DFT results

1. Al3P2As (space group #119): PET-OMat-S (machine-learned potential) formation energy -0.6 eV per atom
2. Ti4WCo5 (space group #123): r2SCAN meta-GGA (remark: doubtful) net magnetic moment 0.5 μB per atom
3. Li3PS3 (space group R3m): r2SCAN meta-GGA calculated band gap 2.7 eV
4. tetragonal CsN3 (space group I4/mcm): r2SCAN meta-GGA calculated smallest direct gap 4.650 eV